First-principles data

monoclinic Nb9SeS8 in Cc, pair in the middle configuration / r²SCAN / D(E) averaged from about 0.4 eV below to about 0.4 eV above E_F 0.588 states/eV per atom / E_int of the pair (< 0 for attraction) 0.032 eV
cubic FrTlCl3 in Fm-3m, Sn_Tl (site 1 of 2), 1-in-8 replacement / r²SCAN / a-axis length 11.21 angstrom / doped-site bond distance d_avg, averaged over the 6 nearest neighbours 2.495 angstrom / volume change per atom -0.177 %
orthorhombic CaMg5Cu2 in Immm / LDA / V/N 20.3 A^3/atom
trigonal InGa5Sb6 in P3m1, neutral V_Ga (site 5 of 5), 36-atom supercell / vdW-DF2 (remark: doubtful: the moment doesn't fit the electron count, so bands are partly filled on this k-mesh) / net spin magnetization integrated over the cell 0.711 μ_B / maximum spin magnetic moment on a single atom 0.060 μ_B
Ti3AlC in R-3m, Tl substituting for Al, 1 in 7 / r²SCAN / a-axis length 5.908 angstrom / unit-cell parameter c 7.232 angstrom / doped-site bond distance d_avg, averaged over the 12 nearest neighbours 3.011 angstrom / volume change per atom 0.700 %
monoclinic Sr2SnRuO6 in C2/m / LDA (remark: doubtful: it includes the strain energy of another functional's geometry) / heat of formation -2.36 eV per atom
hexagonal NiSn(10-11) in P6/mmm, thickness t = 8.3 Å / r²SCAN / average distance from each atom to its closest neighbor 2.504 angstrom / vertical distance between the film's topmost and bottommost nuclei 8.383 angstrom / minimum interatomic distance 2.455 angstrom
NpAl4 in Imma / mBEEF (remark: not the ground state) / D(E) averaged from about 0.4 eV below to about 0.4 eV above E_F 1.088 states/eV per atom / degree of spin polarisation around E_F 63.35 % / maximum spin magnetic moment on a single atom 3.795 μ_B
monoclinic Y4Au4Si3Ge in Cm / r²SCAN / elastic Debye temperature θ_D 286.2 K
monoclinic Hf3TiS2Se6 in C2/m, freestanding sheet, 1L / r²SCAN / ionisation energy 5.80 eV
orthorhombic ZrIBr2 in Amm2, Cl_I, 1-in-8 replacement / rVV10 / D(E) averaged from about 0.4 eV below to about 0.4 eV above E_F 0.617 states/eV per atom
VMoSi, (10-10) film, about 12 Å thick (on the ordered crystal's own axes), with Nb for the outermost V / GGA-PBEsol / D(E) averaged from about 0.2 eV below to about 0.2 eV above E_F 0.753 states/eV per atom
orthorhombic Rh5Ge2Si in Pbam, Ga_Si, 1-in-4 replacement / r²SCAN / a-axis length 5.417 angstrom / unit-cell parameter b 10.29 angstrom / unit-cell parameter c 3.966 angstrom / doped-site bond distance d_avg, averaged over the 8 nearest neighbours 2.531 angstrom / volume change per atom 0.116 %
tetragonal Au8Cu(001) in I4/mmm, thickness t = 5.9 Å / r²SCAN / surface energy σ 1.15 J/m2
monoclinic Sr3MgIn in C2/c, Sn_In, 1-in-6 replacement / rMS-RPBEl / substitution energy -0.55 eV
tetragonal YNi2Sb2(100) in P4/nmm, thickness t = 8.7 Å / OFR2 (remark: doubtful: it includes the strain energy of another functional's geometry) / surface energy σ 0.84 J/m2